Q: What does transition-state theory on optB88-vdW//r2SCAN+rVV10 give for the reaction O-H* + MoO2Cl2 → O-MoO2Cl* + HCl at a full inhibitor layer of aniline (bound by aniline + OH* → C6H6N* + H2O; 3.4 per nm²) on amorphous SiO2 surface with an OH density of 4.1 nm⁻² (1.45 nm² periodic slab, gas held at 10 Pa) (remark: not checked against measurements; one patch of a glass that a learned potential made; the slab has a lower form; with estimated vibrations)?
A: The log10(net TOF / s⁻¹) at 250 °C, without competing reactions is -11.4, the log10(net TOF / s⁻¹) at 400 °C, without competing reactions is -8.9 and the log10(net TOF / s⁻¹) at 550 °C, without competing reactions is -7.3.

Q: What does transition-state theory on rev-vdW-DF2//r2SCAN+rVV10 give for the reaction Ru(tmm)(CO)3 → Ru(tmm)(CO)2* + CO (Ru(tmm)(CO)3 = tricarbonyl(trimethylenemethane)ruthenium) at a full inhibitor layer of acetylacetone (enol) (bound by Hacac + OH* → C5H7O2* + H2O; 3.3 per nm²) on amorphous HfO2 with 6.7 OH per nm² (1.19 nm² cell, gas at 10 Pa) (remark: not checked against measurements; from a constrained structure, not a true saddle; one patch of a glass that a learned potential made; the final products' energy is unknown; with estimated vibrations)?
A: The log10(net TOF / s⁻¹) at 150 °C, without competing reactions is -45.5, the log10(net TOF / s⁻¹) at 250 °C, without competing reactions is -36.9 and the log10(net TOF / s⁻¹) at 350 °C, without competing reactions is -31.0.

Task: estimate the transition-state theory on ωB97M-V//r2SCAN+rVV10 result for the reaction N-H* + Hf(OtBu)4 → N-Hf(OtBu)3* + tBuOH (Hf(OtBu)4 = tetrakis(tert-butoxo)hafnium) at a full inhibitor layer of acetic acid (bound by AcOH + NH2* → C2H3O2* + NH3; 4.3 per nm²), less one molecule per cell, on amorphous Si3N4 with 4.3 NH2 and 4.3 NH per nm² (1.16 nm² cell, gas at 10 Pa) (remark: not checked against measurements; crowded by its periodic images; its edge-sharing tetrahedra may be unusually reactive; one patch of a glass that a learned potential made; the slab has a lower form; with estimated vibrations).
Answer: log10(net TOF / s⁻¹) at 150 °C, without competing reactions -16.2, log10(net TOF / s⁻¹) at 250 °C, without competing reactions -14.6 and log10(net TOF / s⁻¹) at 350 °C, without competing reactions -13.5

Q: What does transition-state theory on optB88-vdW//r2SCAN+rVV10 give for the reaction Ru(acac)2(CO)2 → Ru(acac)2(CO)* + CO* (Ru(acac)2(CO)2 = bis(acetylacetonato)dicarbonylruthenium) at a full inhibitor layer of (dimethylamino)trimethylsilane (bound by SiMe3(NMe2) → SiC5H14N* + ½ H2; 1.9 per nm²) on bare Ru(0001) (1.57 nm² cell, gas at 10 Pa) (remark: not checked against measurements; a lower path may exist; from a constrained structure, not a true saddle; the inhibitors move aside, over an unknown barrier; the product can fall back, so it assumes a further step that takes 1 s; the top may be a constrained point on the way into the layer; with estimated vibrations)?
A: The log10(net TOF / s⁻¹) at 150 °C, without competing reactions is 0.3, the log10(net TOF / s⁻¹) at 250 °C, without competing reactions is -1.9 and the log10(net TOF / s⁻¹) at 350 °C, without competing reactions is -4.1.

Task: estimate the transition-state theory on r2SCAN+rVV10 result for the reaction Mo(NMe2)4 → Mo(NMe2)3* + NMe2* (Mo(NMe2)4 = tetrakis(dimethylamido)molybdenum) at a full inhibitor layer of acetylacetone (enol) (bound by Hacac → C5H7O2* + ½ H2; 3.3 per nm²) on bare Mo(110) (1.54 nm² cell, gas at 10 Pa) (remark: not checked against measurements; from a constrained structure, not a true saddle; the final products' energy is unknown; the inhibitors move aside, over an unknown barrier; with estimated vibrations).
Answer: log10(net TOF / s⁻¹) at 150 °C, without competing reactions -56.6, log10(net TOF / s⁻¹) at 250 °C, without competing reactions -46.8 and log10(net TOF / s⁻¹) at 350 °C, without competing reactions -40.1

Q: What does transition-state theory on r2SCAN+rVV10 give for the reaction ZrCp(NMe2)3 → C11H22N3Zr* + H* (by C-H scission; ZrCp(NMe2)3 = (cyclopentadienyl)tris(dimethylamido)zirconium) at a full inhibitor layer of aniline (bound by aniline → C6H6N* + ½ H2; 2.0 per nm²) on bare W(110) (1.48 nm² cell, gas at 10 Pa) (remark: not checked against measurements; assumes that the H is carried off; its electronic state is in doubt; with estimated vibrations)?
A: The log10(net TOF / s⁻¹) at 150 °C, without competing reactions is 0.7, the log10(net TOF / s⁻¹) at 250 °C, without competing reactions is -0.8 and the log10(net TOF / s⁻¹) at 350 °C, without competing reactions is -1.8.

Q: What does transition-state theory on r2SCAN+rVV10 give for the reaction Hf(NEtMe)4 → Hf(NEtMe)3* + NEtMe* (Hf(NEtMe)4 = tetrakis(ethylmethylamido)hafnium) on clean Pt(111) surface (1.07 nm² periodic slab, gas held at 10 Pa) (remark: this method missed its lab check on sticking probabilities; crowded by its periodic images; its electronic state is in doubt; the product can fall back, so it assumes a further step that takes 1 s; the saddle may be that of another motion)?
A: The log10(net TOF / s⁻¹) at 150 °C, without competing reactions is -0.7, the log10(net TOF / s⁻¹) at 250 °C, without competing reactions is -0.4, the log10(net TOF / s⁻¹) at 350 °C, without competing reactions is -0.2 and the log10(net TOF / s⁻¹) at 450 °C, without competing reactions is -0.1.

Task: estimate the transition-state theory on r2SCAN+rVV10 result for the reaction PhNMe2 → C8H10N* + H* (by C-H scission; PhNMe2 = N,N-dimethylaniline) on clean Cu(111) surface (0.88 nm² periodic slab, gas held at 10 Pa) (remark: this method missed its lab check on sticking probabilities; assumes that the H is carried off).
Answer: log10(net TOF / s⁻¹) at 150 °C, without competing reactions 0.3, log10(net TOF / s⁻¹) at 250 °C, without competing reactions 1.5, log10(net TOF / s⁻¹) at 350 °C, without competing reactions 1.2 and log10(net TOF / s⁻¹) at 450 °C, without competing reactions 1.0

Task: estimate the transition-state theory on r2SCAN+rVV10 result for the reaction O-[C3H9Si]* + GaCl3 → O-GaCl2* + [C3H9Si]Cl at a full inhibitor layer of (dimethylamino)trimethylsilane (bound by SiMe3(NMe2) + H* → SiC3H9* + C2H7N; 2.7 per nm²), less one molecule per cell, on amorphous Al2O3 surface with an OH density of 7.2 nm⁻² (1.11 nm² periodic slab, gas held at 10 Pa) (remark: not checked against measurements; one patch of a glass that a learned potential made; the slab has a lower form; with estimated vibrations).
Answer: log10(net TOF / s⁻¹) at 150 °C, without competing reactions -11.6, log10(net TOF / s⁻¹) at 250 °C, without competing reactions -6.9 and log10(net TOF / s⁻¹) at 350 °C, without competing reactions -3.7

Task: estimate the transition-state theory on HSE06-D3(BJ)//r2SCAN+rVV10 result for the reaction Ru(tmm)(CO)3 → Ru(tmm)(CO)2* + CO (Ru(tmm)(CO)3 = tricarbonyl(trimethylenemethane)ruthenium) at a full inhibitor layer of acetic acid (bound by AcOH + OH* → C2H3O2* + H2O; 5.7 per nm²) on wurtzite CoO(0001) with 5.7 bridging OH per nm² (a model of cobalt's native oxide) (1.40 nm² cell, gas at 10 Pa) (remark: not checked against measurements; from a constrained structure, not a true saddle; the final products' energy is unknown; with estimated vibrations).
Answer: log10(net TOF / s⁻¹) at 150 °C, without competing reactions -73.4, log10(net TOF / s⁻¹) at 250 °C, without competing reactions -59.5 and log10(net TOF / s⁻¹) at 350 °C, without competing reactions -50.0

Q: What does transition-state theory on HSE06-D3(BJ)//r2SCAN+rVV10 give for the reaction aniline → NHPh* + H* (by N-H scission) on amorphous InGaZnO4 surface with an OH density of 6.9 nm⁻² (1.16 nm² periodic slab, gas held at 10 Pa) (remark: r2SCAN+rVV10 missed its lab check on sticking probabilities; one patch of a glass that a learned potential made; the product can fall back, so it assumes a further step that takes 1 s; the slab has a lower form; with estimated vibrations)?
A: The log10(net TOF / s⁻¹) at 150 °C, without competing reactions is 0.6, the log10(net TOF / s⁻¹) at 250 °C, without competing reactions is -2.2, the log10(net TOF / s⁻¹) at 350 °C, without competing reactions is -4.1 and the log10(net TOF / s⁻¹) at 450 °C, without competing reactions is -5.4.

Q: What does transition-state theory on rev-vdW-DF2//r2SCAN+rVV10 give for the reaction [C2H6N]* + Ru(C6H6)(chd) → [C2H6N]Ru(C6H6)* + chd (Ru(C6H6)(chd) = (benzene)(1,3-cyclohexadiene)ruthenium) at a full inhibitor layer of bis(dimethylamino)dimethylsilane (bound by SiMe2(NMe2)2 → SiC4H12N* + C2H6N*; 1.1 per nm²), less one molecule per cell, on bare TiN(100) (1.78 nm² cell, gas at 10 Pa) (remark: not checked against measurements; from a constrained structure, not a true saddle; its electronic state is in doubt; the final products' energy is unknown; with estimated vibrations)?
A: The log10(net TOF / s⁻¹) at 150 °C, without competing reactions is -37.8, the log10(net TOF / s⁻¹) at 250 °C, without competing reactions is -30.8 and the log10(net TOF / s⁻¹) at 350 °C, without competing reactions is -26.0.

Q: What does transition-state theory on ωB97M-V//r2SCAN+rVV10 give for the reaction OH* + aniline → NHPh* + H2O on silicon (100)-(2×1) surface in which every dimer carries one OH group and one hydrogen atom (OH always on the same side of the row) (1.18 nm² periodic slab, gas held at 10 Pa) (remark: r2SCAN+rVV10 missed its lab check on sticking probabilities; with estimated vibrations)?
A: The log10(net TOF / s⁻¹) at 150 °C, without competing reactions is -10.9, the log10(net TOF / s⁻¹) at 250 °C, without competing reactions is -9.1, the log10(net TOF / s⁻¹) at 350 °C, without competing reactions is -7.9 and the log10(net TOF / s⁻¹) at 450 °C, without competing reactions is -7.0.

Q: What does transition-state theory on HSE06-D3(BJ)//r2SCAN+rVV10 give for the reaction C3H9Si* + H2 → C3H10Si + H* at a full inhibitor layer of (dimethylamino)trimethylsilane (bound by SiMe3(NMe2) + H* → SiC3H9* + C2H7N; 2.7 per nm²) on native oxide of molybdenum, modeled as amorphous MoO3 with 4.1 OH per nm² (1.46 nm² periodic slab, gas held at 10 Pa) (remark: r2SCAN+rVV10 missed its lab check on layers' densities and losses; one patch of a glass that a learned potential made; the loss may only thin the layer; with estimated vibrations)?
A: The log10(net TOF / s⁻¹) at 150 °C, without competing reactions is -26.1, the log10(net TOF / s⁻¹) at 250 °C, without competing reactions is -20.6, the log10(net TOF / s⁻¹) at 350 °C, without competing reactions is -16.9 and the log10(net TOF / s⁻¹) at 450 °C, without competing reactions is -14.2.

Task: estimate the transition-state theory on r2SCAN+rVV10 result for the reaction HfCl4 → HfCl3* + Cl* on clean NiAl(110) (0.92 nm² periodic slab, gas held at 10 Pa) (remark: this method missed its lab check on sticking probabilities; the product can fall back, so it assumes a further step that takes 1 s).
Answer: log10(net TOF / s⁻¹) at 150 °C, without competing reactions -2.8, log10(net TOF / s⁻¹) at 250 °C, without competing reactions -2.2, log10(net TOF / s⁻¹) at 350 °C, without competing reactions -2.8 and log10(net TOF / s⁻¹) at 450 °C, without competing reactions -4.1

Q: What does transition-state theory on r2SCAN+rVV10 give for the reaction O-H* + Ru(PhEt)(Et-chd) → O-Ru(PhEt)(Et-chd·H)* (Ru(PhEt)(Et-chd) = (1-ethyl-1,4-cyclohexadiene)(ethylbenzene)ruthenium) on hydroxylated monoclinic ZrO2 (-111) surface with a bridging OH density of 4.5 nm⁻² (1.33 nm² periodic slab, gas held at 10 Pa) (remark: this method missed its lab check on sticking probabilities; a lower path may exist; the product can fall back, so it assumes a further step that takes 1 s; with estimated vibrations)?
A: The log10(net TOF / s⁻¹) at 150 °C, without competing reactions is -12.6, the log10(net TOF / s⁻¹) at 250 °C, without competing reactions is -13.1, the log10(net TOF / s⁻¹) at 350 °C, without competing reactions is -13.5 and the log10(net TOF / s⁻¹) at 450 °C, without competing reactions is -13.8.

Task: estimate the transition-state theory on rev-vdW-DF2//r2SCAN+rVV10 result for the reaction O-H* + HfCl4 → O-HfCl3* + HCl at a full inhibitor layer of acetic acid (bound by AcOH + OH* → C2H3O2* + H2O; 3.4 per nm²) on amorphous WO3 with 4.1 OH per nm² (a model of tungsten's native oxide) (1.46 nm² cell, gas at 10 Pa) (remark: not checked against measurements; from a constrained structure, not a true saddle; one patch of a glass that a learned potential made; with estimated vibrations).
Answer: log10(net TOF / s⁻¹) at 150 °C, without competing reactions -6.4, log10(net TOF / s⁻¹) at 250 °C, without competing reactions -5.3 and log10(net TOF / s⁻¹) at 350 °C, without competing reactions -4.6

Task: estimate the transition-state theory on HSE06-D3(BJ)//r2SCAN+rVV10 result for the reaction AsH3 → AsH2* + H* (with the H going to the surface's N or O, opening one of the surface's Si-N bonds) on amorphous Si2N2O with 1.7 NH2, 3.4 OH and 3.4 NH per nm² (1.18 nm² cell, gas at 10 Pa) (remark: r2SCAN+rVV10 missed its lab check on sticking probabilities; its edge-sharing tetrahedra may be unusually reactive; one patch of a glass that a learned potential made; the product can fall back, so it assumes a further step that takes 1 s; the slab has a lower form).
Answer: log10(net TOF / s⁻¹) at 150 °C, without competing reactions -17.0, log10(net TOF / s⁻¹) at 250 °C, without competing reactions -13.5, log10(net TOF / s⁻¹) at 350 °C, without competing reactions -11.4 and log10(net TOF / s⁻¹) at 450 °C, without competing reactions -11.0

Task: estimate the transition-state theory on HSE06-D3(BJ)//r2SCAN+rVV10 result for the reaction O-[C3H9Si]* + Ru(EtCp)2 → O-Ru(EtCp)* + [C3H9Si]EtCp (Ru(EtCp)2 = bis(ethylcyclopentadienyl)ruthenium) at a full inhibitor layer of (dimethylamino)trimethylsilane (bound by SiMe3(NMe2) + H* → SiC3H9* + C2H7N; 3.4 per nm²), less one molecule per cell, on amorphous TiO2 surface with an OH density of 4.1 nm⁻² (1.46 nm² periodic slab, gas held at 10 Pa) (remark: not checked against measurements; one patch of a glass that a learned potential made; with estimated vibrations).
Answer: log10(net TOF / s⁻¹) at 150 °C, without competing reactions -42.3, log10(net TOF / s⁻¹) at 250 °C, without competing reactions -34.6 and log10(net TOF / s⁻¹) at 350 °C, without competing reactions -29.3

Q: What does transition-state theory on rev-vdW-DF2//r2SCAN+rVV10 give for the reaction Hf(NMe2)4 → Hf(NMe2)3* + NMe2* (Hf(NMe2)4 = tetrakis(dimethylamido)hafnium) at a full inhibitor layer of 3-hexyne (bound by hexyne → C6H9* + H*; 2.6 per nm²) on bare C54 TiSi2(001) surface (1.57 nm² periodic slab, gas held at 10 Pa) (remark: not checked against measurements; the product can fall back, so it assumes a further step that takes 1 s; the slab has a lower form; with estimated vibrations)?
A: The log10(net TOF / s⁻¹) at 150 °C, without competing reactions is -39.4, the log10(net TOF / s⁻¹) at 250 °C, without competing reactions is -35.5 and the log10(net TOF / s⁻¹) at 350 °C, without competing reactions is -32.8.

Q: What does transition-state theory on optB88-vdW//r2SCAN+rVV10 give for the reaction Si2H6 → SiH2(SiH3)* + H* (opening one of the surface's Si-Ge bonds) on H-covered Si0.5Ge0.5(100)-(2×1) in which both atoms of every dimer carry one H each (1.22 nm² periodic slab, gas held at 10 Pa) (remark: r2SCAN+rVV10 missed its lab check on sticking probabilities; one random arrangement of the alloy; with estimated vibrations)?
A: The log10(net TOF / s⁻¹) at 150 °C, without competing reactions is -16.2, the log10(net TOF / s⁻¹) at 250 °C, without competing reactions is -12.8, the log10(net TOF / s⁻¹) at 350 °C, without competing reactions is -10.5 and the log10(net TOF / s⁻¹) at 450 °C, without competing reactions is -9.0.